Computed values

When the 193Ir Mössbauer spectrum of Ba3MgRuIrO9 in P-3m1 is calculated with r2SCAN meta-GGA, the Ir Mössbauer isomer shift with respect to iridium metal is -0.07 mm/s.